Computed values

formula	symmetry	method	bulk modulus [GPa]
Ca1 O6 Si1 Te1	P312, No. 149	DFT-r2SCAN	130
As1 Pd1 Rh1	P-62m, No. 189	DFT-r2SCAN	190
Ti3NbSb	P-1	DFT-r2SCAN	124
Au1 Ga1 Nb1 Zn1	Pmmm, No. 47	DFT-r2SCAN	152
Sr2As2O7	C2/m	DFT-r2SCAN	74
La3IrIn	P21/m	DFT-r2SCAN	42
Co2 Mn1 Zn1	P4/mmm, No. 123	DFT-r2SCAN	145
Ag1 Au1 Hf2	P4mm, No. 99	DFT-r2SCAN	140
Ag5 Al6 Y3	Immm, No. 71	DFT-r2SCAN	90
C10H8Cl2HgN2S2	C2/c	r2SCAN+rVV10	12
P1 Ti1 V1	Pnma, No. 62	DFT-r2SCAN	197
Au1 Nb2 Ti1	P4mm, No. 99	DFT-r2SCAN	164
Cr1 Ge1 Mn1 V1	F-43m, No. 216	DFT-r2SCAN	190
Ag2 Mg2 O6 Se1	C2/m, No. 12	DFT-r2SCAN	86
Si1 Y1 Zn3	I4mm, No. 107	DFT-r2SCAN	94
C10H14Cl2MnN2O2	P-1	r2SCAN+rVV10	19
In1 Nb6 Si1	Pm-3, No. 200	DFT-r2SCAN	173
ThRhSn	P-62m	DFT-r2SCAN	129
Co1 Ir1	C2/m, No. 12	DFT-r2SCAN	265
elpasolite Cs2NaUCl6	-	r2SCAN+U	20
C5H16N2O11S2U	P-1, No. 2	r2SCAN+rVV10	32
ordered Y3Mg0.5Zn0.5	I4/mmm, No. 139	DFT-r2SCAN	44
Cs2 Ge1 Li2 O4	P-1, No. 2	DFT-r2SCAN	40
S8 Zr21	I4/m, No. 87	DFT-r2SCAN	126